Calculated properties

According to rev-vdW-DF2, interstitial N at the coincidence interface of B20 CoSi(001) with two sheets of graphene (one solute atom per 0.77 nm², matched at 4:15 surface cells, rotated by 15°, graphene strained by 0.8% and -3%) (remark: the same calculation in r2SCAN missed its lab check; an idealized interface, with no sites tried inside the graphene; the interface was relaxed in a higher electronic state) has a Rice-Wang ΔW_sep per solute, solute retained on the cleaved CoSi surface (< 0 embrittling) of -0.04 eV. According to optB88-vdW//rev-vdW-DF2, the elementary step CHCCHO* + O* → CHCCO* + OH* on Rh(100) (remark: not checked against measurements) has a ΔE_rxn (species adsorbed separately) of -0.07 eV. At the r2SCAN on HSE06 geometries level, a tin–nitrogen defect pair (Sn_Ga–N_As) in GaAs (charge 0, spin 1/2, about C3v symmetry, nucleus: Ga with 4 As at 2.45 to 2.46 Å, 6.47 Å from the atom with the most spin, mean of 3 alike) (remark: a mean over unlike nuclei or directions) shows a Voronoi spin population of the atom of 0.020 electrons. At the r2SCAN ΔSCF on r2SCAN+rVV10 geometries level, a C atom (bonded to O and Mo, and to O of the surface) of intact adsorbed Mo(CO)6 on clean (100) surface of MgO (coverage 0.71 per nm²) (remark: not checked against measurements; a bond of the surface opens) shows an initial-state part of the C 1s shift (relative to C bonded to O and Mo in gaseous hexacarbonylmolybdenum) of -0.86 eV. At the ωB97M-V//ωB97X-D3(BJ) level, the gas-phase ion-pair formation e⁻ + NbCl4(NEtMe) → NbCl3(NEtMe)⁺ + Cl⁻ + e⁻ (remark: not checked against measurements) shows a minimum energy thermochemically required for the reaction at 0 K of 6.40 eV. According to RPBE//r2SCAN+rVV10, initially bare Al(100), after adsorbing 18.9 S per nm² (1.27 nm² cell) (remark: a rebuilt layer, which a real surface needn't reach; r2SCAN+rVV10 missed its lab check on level shifts) has a Φ of 4.54 eV and a work function shift with respect to the unmodified surface of 0.30 eV. According to LAK ΔSCF on r2SCAN geometries, a Ti atom (bonded to 1 C at 2.12 Å, 1 Cl at 2.43 Å, 4 Al at 2.64 to 3.09 Å and 1 Hf at 3.24 Å; bonded to the added Cl; in the electrode's outer plane) at Cl on O's site (2.2 Å into the monoclinic HfO2(001) from the electrode's outer plane) in a stack of monoclinic HfO2(001) between Ti3AlC(001) electrodes (remark: atoms' shifts narrowly missed their lab check; one small model of the interface; the stack's own moments are left out) has a Ti 2p3/2 XPS peak position in binding energy (E_F = 0, calibrated to one measured peak) of 454.13 eV and a Ti 2p XPS chemical shift from the mean line of the electrode interior in the defect-free stack of 0.02 eV. According to DD-PBE0 on HSE06 geometries, a chlorine–chlorine defect pair (Cl_O–Cl_O) in α-Al2O3 (charge +1, spin 1/2, about C1 symmetry, nucleus: Al with 3 O at 1.78 to 1.80 Å, part of the defect and with the most spin) (remark: this charge is never the stable one) has a ²⁷Al quadrupolar coupling constant of 4.56 MHz and a Voronoi spin population of the atom of 0.389 electrons. At the r2SCAN+rVV10 level, the reaction WF6 → WF5* + F* (dissociative adsorption) on pristine α-quartz SiO2(0001) reconstructed to close the surface with siloxane bridges (1.44 nm² cell) (remark: another bond may react more easily; may be largely strain) shows an outward dipole moment change of the cell, from the pre-step surface to the adsorbed products of -0.33 e Å. At the LDA on r2SCAN+rVV10 geometries level, a shorted capacitor of tetragonal (P4mm) KNbO3 (001) between Fe(001) electrodes (17 cation planes thick, ending in KO, bcc Fe strained to fit the film, abrupt single-domain model) (remark: the same calculation in HSE06 missed its lab check; sensitive to the k-mesh; carriers spilled into the film in r2SCAN+rVV10, so barriers and fields reflect a pinned band edge, not the interface) shows an E_C − E_F at the interface that the polarisation points away from of 0.20 eV, a φ_Bn at the interface where P points from the film into the electrode of -0.45 eV, a p-type SBH (polarization away from the interface) of 1.32 eV and a Φ_p (P pointing toward the interface) of 1.97 eV. At the r2SCAN with HSE06 band edges level, the nickel interstitial (Ni_i) in CuAu-ordered Ga0.5Al0.5As (space group P-4m2) (an ordered alloy, with the pure elements as reservoirs) (remark: a lower state may be missing; not checked against measurements) shows a defect formation energy at mid-gap of 1.46 eV and a favored charge state for the Fermi level at the gap center of 0.00 e. According to ωB97M-V//ωB97X-D3(BJ), gaseous Rh(N(CH3)2)Cl2 (remark: a ground state's spin is unsure) has a multiplicity of the most stable spin state of 3. At the RPBE//r2SCAN+rVV10 level, the ligand transfer F* + AlCl(CH3)2 → CH3* + AlFCl(CH3), which hands CH3 to a top In atom (originally bonded to 6 F; already with 1 CH3 in place of as many F) on InF3(01-12) (1.17 nm² cell) (remark: r2SCAN+rVV10 missed its lab check on barriers; a higher saddle may lie on the way; a lower path may exist; other bonds change too; the barrier may be largely the molecule's release from another site) shows a reverse activation energy from the adsorbed products of 2.11 eV and an overall barrier including desorption (largest rise from any state to a later one) of 3.26 eV. At the RPBE//r2SCAN+rVV10 level, the etch step *LaBr + *O + HBr(g) → *LaBr-Br + *O-H (HBr splitting its H-Br bond; once the site has reacted with 1 HBr) on bare hexagonal La2O3(0001) (1.20 nm² cell) (remark: not checked against measurements; other bonds change too) shows a reaction energy from separated reactants to product at the most favorable site found of -0.91 eV. According to harmonic transition-state theory on r2SCAN+rVV10//rev-vdW-DF2, the reaction Ru(Me-amd)2(CO)2* → Ru(Me-amd)2(CO)* + CO* on Ru(0001) precovered with 5.0 CH3 per nm² (1.59 nm² cell, Me-amd: N,N'-dimethylacetamidinate) (remark: the same calculation in rev-vdW-DF2 missed its lab check on clean surfaces' barriers; may be too fast, as any rise to the separated fragments isn't counted) has a log10 of the forward rate constant in s⁻¹ at 200 °C of 7.0, a log10 of the forward rate constant in s⁻¹ at 300 °C of 8.2 and a log10 of the forward rate constant in s⁻¹ at 400 °C of 9.0. At the ωB97M-V/SMD//B3LYP-D4 level, the third intermediate in the aqueous cleavage of the Si-N bond of SiF3-N(CH3)SiH3 (a cluster model of SiCN) by OH⁻ (3 further explicit waters, etchant at 1 mol/L, associative path; at this point: adduct) shows a Wiberg bond index of the Si–N bond to the leaving group of 0.36, an IAO atomic charge at the Si centre of 1.95 e, a charge of the departing N atom in the intrinsic atomic orbital basis of -0.80 e and a WBI(Si–O, new bond) of 0.91.